Task: estimate the r2SCAN meta-GGA result for β-BaCu2S2.
Answer: Ba-projected mean phonon frequency 80 cm-1, Cu-projected mean phonon frequency 94 cm-1 and S-projected mean phonon frequency 222 cm-1

Q: What does r2SCAN meta-GGA give for cubic AlMo4S8 (space group No. 216)?
A: The Al-projected mean phonon frequency is 327 cm-1, the Mo-projected mean phonon frequency is 224 cm-1 and the S-projected mean phonon frequency is 302 cm-1.

Q: What does r2SCAN meta-GGA give for triclinic BiMnIn2S6 (space group No. 2)?
A: The Bi-projected mean phonon frequency is 75 cm-1, the Mn-projected mean phonon frequency is 174 cm-1, the In-projected mean phonon frequency is 120 cm-1 and the S-projected mean phonon frequency is 220 cm-1.

Task: estimate the r2SCAN meta-GGA result for orthorhombic TaPt3 (space group No. 59).
Answer: Ta-projected mean phonon frequency 126 cm-1 and Pt-projected mean phonon frequency 121 cm-1